First-principles data

crystal	functional	remark	result
ZrB₂(112̄0) on a Nb₃Pt(100) substrate	r²SCAN+rVV10	-	work of separation 4.37 J/m²; shortest distance across 2.21 Å; contact potential -0.364 eV
WSe₂(0001) covered by NaYS₂(101̄4)	r²SCAN+rVV10 with HSE06 band edges	-	valence offset (film less substrate) -0.657 eV; conduction offset (film less substrate) 1.11 eV
BaZrO₃(110) covered by CaMg₂Sb₂(0001)	r²SCAN+rVV10 with HSE06 band edges	-	valence offset (film less substrate) 3.65 eV; conduction offset (film less substrate) 0.148 eV
MgTiO₃(0001) covered by NiTiO₃(0001)	r²SCAN+rVV10 with HSE06 band edges	-	valence offset (film less substrate) 1.12 eV; conduction offset (film less substrate) 0.0223 eV
ZrRu(110) on a HoRh(110) substrate	r²SCAN+rVV10	-	work of separation 4.19 J/m²; shortest distance across 2.78 Å; contact potential 0.400 eV
BaHI(001) covered by ZnTe(110)	r²SCAN+rVV10 with HSE06 band edges	-	valence offset (film less substrate) 0.797 eV; conduction offset (film less substrate) -0.662 eV
MoSe₂(0001) on a BeS(110) substrate, fit 2	r²SCAN+rVV10	-	work of separation 0.234 J/m²; shortest distance across 3.46 Å; interface dipole 0.0431 eV
RbErO₂(0001) on a LiCoO₂(101̄4) substrate	r²SCAN+rVV10	-	work of separation 0.313 J/m²; shortest distance across 3.13 Å; interface dipole -2.01 eV
Ag(110) contact on ZnAl₂S₄(110)	r²SCAN+rVV10 with HSE06 band edges	this method failed a lab check: a barrier's change between two metals on one substrate	electron barrier 0.681 eV; hole barrier 2.73 eV
film of Sb(0001) on matlockite-structured LaOBr(001)	r²SCAN+rVV10	this method failed a lab check: a work of adhesion's change between two substrates	work of separation 0.190 J/m²; work of adhesion (at most twice the metal's surface energy) 0.186 J/m²; contact angle 112 degrees
two-layer ZrTeSe	r²SCAN+rVV10	this method failed a lab check: work of separation	work of separation 0.298 J/m²
LiF(100) on a BaZnF₄(010) substrate	r²SCAN+rVV10	-	work of separation 0.536 J/m²; shortest distance across 1.93 Å; interface dipole -0.0460 eV